Computed values

PET-OMat-S (machine-learned potential) predicts that yttrium disulfide (space group C2/m) has a bulk modulus B_0 of 69 GPa.
r2SCAN predicts that the Ni-In-Sn compound Ni₁₅In₄Sn (space group P4/mmm) (remark: doubtful) has a bulk modulus B_0 of 175 GPa.
r2SCAN gives Rb4Na2BiAs (space group C2/m) a bulk modulus B_0 of 14 GPa.
PET-OMat-S (machine-learned potential) predicts that the Sr-Ca-Ni compound SrCa₇Ni₄ (space group P1) has a bulk modulus B_0 of 22 GPa.
MACE-MPA-0 (machine-learned potential) gives the Eu-Ir-Pt compound EuIrPt (space group Imma) a bulk modulus B_0 of 149 GPa.
PBEsol gives VCrMnGe (vanadium chromium manganese germanide) (space group F-43m) (remark: doubtful) a bulk modulus B_0 of 222 GPa.
MACE-MPA-0 (machine-learned potential) predicts that Ti₆AlAs₂ (titanium aluminum arsenide) (space group P-62m) has a bulk modulus B_0 of 165 GPa.
PET-MAD-S 1.6 (machine-learned potential) predicts that Ta8Mo (space group I4/mmm) has a bulk modulus B_0 of 145 GPa.
PBEsol gives the Ta-Au-Al compound TaAuAl (space group P4/nmm) a bulk modulus B_0 of 154 GPa.
PBEsol predicts that ZnCd₃S₃Te (space group Cm) has a bulk modulus B_0 of 56 GPa.
PET-OMAD-S+D3(BJ) (machine-learned potential) gives AlGeP (space group P3m1) a bulk modulus B_0 of 80 GPa.
PBEsol+D3(BJ) gives InGeS3 (space group P-31m) a bulk modulus B_0 of 42 GPa.
SevenNet-l3i5 (machine-learned potential) predicts that V₄GaC₃ (vanadium gallium carbide) (space group P6₃/mmc) has a bulk modulus B_0 of 233 GPa.
PET-OMAD-S (machine-learned potential) predicts that Ti5In2Sb (space group I4/mmm) has a bulk modulus B_0 of 105 GPa.
PBEsol gives Ti3VC2N2 (space group Cm) a bulk modulus B_0 of 294 GPa.
PBEsol predicts that Hg₂AgBSe₄ (space group I-4) has a bulk modulus B_0 of 63 GPa.
HSE06 predicts that the Ni-Cu compound NiCu₃ (space group R-3m) has a bulk modulus B_0 of 147 GPa.
MACE-MPA-0 (machine-learned potential) predicts that Ni₃AgSn₂Sb (nickel silver tin antimonide) (space group Cm) has a bulk modulus B_0 of 88 GPa.
r2SCAN gives Ta3GaN (space group Cmcm) a bulk modulus B_0 of 247 GPa.
PBEsol gives Sc₄TiN₄ (scandium titanium nitride) (space group I4/m) a bulk modulus B_0 of 179 GPa.
r2SCAN+D3(BJ) predicts that Zn2HgS3 (space group P1) has a bulk modulus B_0 of 70 GPa.
PET-OMat-S (machine-learned potential) predicts that SnCu₂SSe₂ (space group Cmc2₁) has a bulk modulus B_0 of 58 GPa.
EAM (force field) gives Ti3Mo2Co (space group P4/mmm) a bulk modulus B_0 of 154 GPa.
PBEsol predicts that the Pt-Ni-Cu compound Pt₅NiCu₆ (space group Immm) has a bulk modulus B_0 of 221 GPa.
PBEsol predicts that AlIn₃O₄ (aluminum indium oxide) (space group Amm2) has a bulk modulus B_0 of 96 GPa.
PBEsol predicts that TiCo₆Si₆ (titanium cobalt silicide) (space group P6/mmm) has a bulk modulus B_0 of 224 GPa.
PBEsol predicts that Ti₂PdN (titanium palladium nitride) (space group P6₃/mmc) has a bulk modulus B_0 of 205 GPa.
PBEsol gives Sc2CuAl (space group P4/mmm) a bulk modulus B_0 of 88 GPa.
SevenNet-l3i5 (machine-learned potential) gives BaSr₅ZrO₈ (barium strontium zirconium oxide) (space group Immm) a bulk modulus B_0 of 84 GPa.
PBEsol gives Mg₃Hf₂TiN₆ (magnesium hafnium titanium nitride) (space group C2/m) a bulk modulus B_0 of 197 GPa.
PBEsol predicts that Mg₈SiSn₃ (space group Pm-3m) has a bulk modulus B_0 of 46 GPa.
PET-OMat-S (machine-learned potential) predicts that InSn2Te4 (space group I-42d) has a bulk modulus B_0 of 24 GPa.